First-principles data

* diamond-cubic germanium, pair made of a substitutional indium impurity and a substitutional antimony impurity, at the measured lattice, charge 0, atom: In with 3 Ge at 2.54 Å and 1 Sb at 2.74 Å, part of the defect: r²SCAN Bader charge of In (ground state) 0.39 e
* initially clean GaAs(110) with 2.2 adsorbed HBr molecules per nm², 1.35 nm² slab cell: r2SCAN+rVV10 mean Bader charge (added Br bonded to 1 Ga) -0.55 e, mean Br-Ga bond length (added Br bonded to 1 Ga) 2.334 Å
* monoclinic zirconium oxide, pair made of aluminum incorporated on the zirconium sublattice and aluminum incorporated on the zirconium sublattice, charge state 0: r²SCAN (remark: such values missed their lab check) initial-state O 1s binding-energy shift from the perfect crystal (mean over 2 atoms 0.7 Å from the defect's centre) 1.74 eV, initial-state O 1s binding-energy shift from the perfect crystal (mean over 2 atoms 2.7 Å from the defect's centre) -0.14 eV, initial-state O 1s binding-energy shift from the perfect crystal (mean over 2 atoms 2.8 Å from the defect's centre) -0.23 eV, initial-state O 1s binding-energy shift from the perfect crystal (mean over 2 atoms 3.1 Å from the defect's centre) -0.19 eV, initial-state O 1s binding-energy shift from the perfect crystal (mean over 2 atoms 3.3 Å from the defect's centre) -0.29 eV, initial-state O 1s binding-energy shift from the perfect crystal (mean over 2 atoms 4.0 Å from the defect's centre) -0.16 eV
* diamond cubic Si (Fd-3m), Sn on Si's site next to interstitial Co, charge +1, spin 1, about C2v symmetry, nucleus: Si with 4 Si at 2.36 to 2.39 Å and 1 Co at 2.70 Å, 2.7 Å from the atom with the most spin: PBEsol on HSE06 geometries (remark: the isotropic part lacks core polarization) isotropic ²⁹Si hyperfine coupling a -4.61 MHz, axial ²⁹Si hyperfine coupling b (A∥ = a + 2b) 1.01 MHz
* a bilayer of GaSe-type Ga2SeTe (Se-Ga-Ga-Te from the bottom) with its upper layer shifted 1/6 of the cell's long diagonal from AbbA AccA stacking, sites lettered from the bottom, anions in capitals, AbbA BaaB is at 1/3: r2SCAN+rVV10 (remark: not checked against measurements) energy relative to AbbA BaaB stacking 46.26 meV per unit cell, interlayer spacing between the facing atomic planes 3.822 Å, electrostatic potential step (vacuum above minus below) 704.8 mV
* breaking of the Si-O bond of Si(NH2)2(OH)-OSiH3 by HF together with HCl in water (silicon oxynitride cluster model), extra explicit H2O: 3, etchant: 1 mol/L, preassociated, mechanism: associative: B3LYP-D4/C-PCM (remark: this method missed its lab check; probably overstates the barrier, as another protonated group would leave first; another path, with a much lower barrier, may be taken instead) Gibbs energy rise at 25 °C (between the two points that set ωB97M-V's barrier) 41.4 kJ/mol
* clean α-Al2O3(0001) surface, band of the C-H stretch of CH3 bonded to Si (the lower in wavenumber of 2 such; one mode per cell) at the reacting site after the step SiMe3Cl → SiMe3* + Cl*, 1.4 nm² per periodic cell: r2SCAN+rVV10 (remark: not checked against measurements; other bonds also changed, which the equation doesn't show; the product may have lower forms) infrared intensity (per cell, field normal to the surface) 21 km/mol
* a-GaZnO (Ga:Zn = 2:1), O atom (bonded to 2 Ga and 1 Zn; 2.58 Å from the defect) at an O vacancy with one H 2.6 Å away (charge -1; as H on metal; the missing O was bonded to 3 Ga; the metals nearest to the vacant site are Ga at 1.4 Å, Ga at 1.6 Å, Ga at 2.2 Å, Ga at 3.4 Å and Zn at 3.4 Å): LAK on r2SCAN geometries (remark: such values missed their lab check; a learned potential made the glass; metals trap two of the electrons) quadrupole coupling C_Q of ¹⁷O 5.40 MHz
* bare α-quartz SiO2(0001), closed by siloxane bridges, reaction SiH2(NEt2)2 → SiH2(NEt2)* + NEt2* (dissociative adsorption), 1.44 nm² cell: rev-vdW-DF2//r2SCAN+rVV10 (remark: r2SCAN+rVV10 missed its lab check on barriers; another bond may react more easily; may be largely strain; the saddle may be that of another motion) reverse barrier -0.01 eV
* HCOOH* → CHOH* + O* step on ruthenium(0001) carrying 1.9 preadsorbed 1,3-cyclohexadiene (chd) molecules per nm², 1.59 nm² cell, chd: 1,3-cyclohexadiene: rev-vdW-DF2 (remark: this method missed its lab check on clean surfaces' barriers; any barrier to entering the layer is left out) energy of the transition state relative to the gas-phase reactant -0.11 eV
* beta-ZrF4 (100), reaction Zr(CH3COO)3* + F* → Zr vacancy + ZrF(CH3COO)3(g) at a top Zr atom (originally bonded to 6 F), 1.54 nm² slab cell: rev-vdW-DF2//r2SCAN+rVV10 (remark: not checked against measurements) desorption energy of the etch product 3.93 eV
* diffusion of nitrogen along the Σ3 (112)[1-10] symmetrical tilt grain boundary in face-centered cubic copper: r²SCAN (remark: this method missed its lab check) energy of the substitutional N above the most stable state of N there 0.52 eV, energy of the interstitial N above the most stable state of N there 0.00 eV
* the aqueous cleavage of the Si-Si bond of SiH2(SiH3)-SiH3 (a cluster model of silicon) by water, 2 further explicit waters, in pure water, direct path with no adduct: B3LYP-D4/C-PCM (remark: this method missed its lab check) Gibbs energy rise at 25 °C (between the two points that set ωB97M-V's barrier) 165.8 kJ/mol
* a-GaZnO (Ga:Zn = 5:1), O atom (bonded to 2 Ga and 1 Zn at 1.84 to 1.96 Å), defect-free, melt-quenched sample 7: HSE06 on r2SCAN geometries (remark: such values missed their lab check; a learned potential made the glass) quadrupole coupling C_Q of ¹⁷O 4.87 MHz
* monoclinic hafnium dioxide (P2_1/c), pair made of yttrium incorporated on the hafnium sublattice and zirconium incorporated on the hafnium sublattice, charge 0, spin 1/2, about C1 symmetry, nucleus: O with 3 Hf at 2.05 to 2.17 Å, 2.62 Å from the atom with the most spin: HSE06 principal ¹⁷O hyperfine value (smallest in size) -0.19 MHz, principal ¹⁷O hyperfine value (middle in size) -0.33 MHz, principal ¹⁷O hyperfine value (largest in size) -45.3 MHz, core-polarization part of the isotropic ¹⁷O hyperfine coupling 12.7 MHz
* the reaction RhCl(PF3)2* → RhCl(PF3)* + PF3* on Rh(211) precovered with 4.5 Si per nm², 1.78 nm² cell: harmonic transition-state theory on RPBE//rev-vdW-DF2 (remark: no saddle, as the path falls straight to the products; may be too fast, as any rise to the separated fragments isn't counted; further bonds break past the saddle) log10 of the reaction probability per collision from the gas (300 °C) 0.0
* a Si dangling bond (backed by one Ge, one O and one Si) near the interface of HfO2/SiO2 on Si0.5Ge0.5(001) strained to Si, 0.4 Å into the Si0.5Ge0.5 from interface 4, the lower (001) face of Si0.5Ge0.5 against SiO2, total charge 0, reaction: Si• + H2O → Si-OH + H: r²SCAN (remark: one path at one site in one model; the released atom ends up bonded, not free; more than one step, with one saddle converged; only H's modes are counted; not checked against measurements) zero-point correction to the forward barrier (with hydrogen) -0.219 eV, zero-point correction to the forward barrier (with deuterium) -0.155 eV, zero-point correction to the reverse barrier (with hydrogen) -0.124 eV, zero-point correction to the reverse barrier (with deuterium) -0.088 eV, zero-point correction to the reaction energy (with hydrogen) -0.096 eV, zero-point correction to the reaction energy (with deuterium) -0.068 eV
* AlN(0001) with 3/4 ML of F (1 ML = one per top-layer Al atom), surface Al atom (bonded to 3 N and F; 1.8 Å below the adsorbate-free surface's top heavy atom) beside intact adsorbed HF, adsorbed at a surface density of 1.00 × 10¹⁴ per cm²: r2SCAN ΔSCF on r2SCAN+rVV10 geometries (remark: its lab check passed, but had no case like this; the slab has an unscreened polarization field; partly dissociated, with a bond stretched by over 18%; the slab's own field lowers the top's lines by roughly 0.55 eV against the substrate's; a bond of the surface opens) core-level Al 2p3/2 binding-energy shift (relative to the substrate's own line) 0.98 eV, initial-state part of the Al 2p3/2 shift (relative to the substrate's own line) 0.68 eV
* amorphous InGaZnO4 with 6.9 OH/nm², band of the O-H stretch of weakly hydrogen-bonded OH bonded to Ga (one mode per cell) at the reacting site before the step O-H* + Si(OEt)4 → O-Si(OEt)3* + EtOH, 1.2 nm² per periodic cell: GGA-PBEsol (remark: not checked against measurements; one small patch, and a learned potential made the glass; rough, from few k-points) infrared intensity (per cell, summed over both in-plane directions) 420 km/mol
* zirconium disilicide (Cmcm), Ge_{i} diffusion, cell edges c, a, b in order of increasing length: PBEsol on r2SCAN geometries (remark: not checked against measurements) migration barrier (along [001]) 1.30 eV, migration barrier (within the (010) plane) 1.48 eV, upper bound on the migration barrier (in all three dimensions) 4.14 eV, solution energy at the highest saddle (against bulk Ge) 4.43 eV
* Mg at the coincidence heterointerface of Rh(111) on Si-terminated 3C-SiC(111), substitution at the most compressed Rh site, coverage one solute per 0.75 nm², 4 and 3 surface cells matched, relative rotation 30°, SiC strained 0.7% and 0.7%: r²SCAN (remark: not checked against measurements; an idealized interface, with no sites tried inside the SiC) segregation energy from a substitutional site in bulk Rh (negative if bound) -0.07 eV
* oxidation of the Ge-Ge bond in the GeH(GeH3)(OH)-GeH3 cluster (a model for germanium) by H2O2 in the presence of F⁻ in aqueous medium, 3 more H2O in the explicit shell, preassociated etchant at 1 mol/L, alternative to the lowest route, oxidation via several elementary steps: r2SCAN-D4/SMD//B3LYP-D4 (remark: this method missed its lab check; ωB97M-V's barriers for Ge and SiGe are far above those from measured etch rates) Gibbs energy barrier at 25 °C (largest rise from the reactants or any minimum reached first) 96.7 kJ/mol
* isolated Co adatom on Mo(110) with 0.25 ML of Co substituted into the surface layer: transition-state theory on PBEsol (remark: not checked against measurements; the added element's arrangement is assumed; the prefactor is assumed, and may be tenfold off) rate per path of exchange with a surface atom (25 °C) 9600 s⁻¹, rate per path of exchange with a surface atom (100 °C) 500000 s⁻¹, rate per path of exchange with a surface atom (250 °C) 4.5e+07 s⁻¹, rate per path of exchange with a surface atom (400 °C) 5.5e+08 s⁻¹
* Si-N bond cleavage in Si(OH)F2-NHSiH3 (silicon nitride cluster model) by HO2⁻ in water, O-O bond of HO2⁻ retained, associative attack at 1 molar etchant, with 3 more water molecules included explicitly: ωB97M-V/C-PCM//B3LYP-D4 (remark: this method missed its lab check; a deeper minimum may come first, from which it would be higher; ωB97M-V's Si-N barriers are far below those from measured etch rates) Gibbs energy barrier at 25 °C (largest rise from the reactants or any minimum reached first) 44.3 kJ/mol, log10 of the Eyring rate per bond in s⁻¹ (25 °C, 1 mol/L of etchant) 5.0